Simulation summary

When LaMgCuP2 (space group P3m1, #156) is calculated with DFT-r2SCAN, the u_rms,∥c(P, 298 K) is 0.083 Å and the u_rms,⊥c(P, 298 K) is 0.080 Å.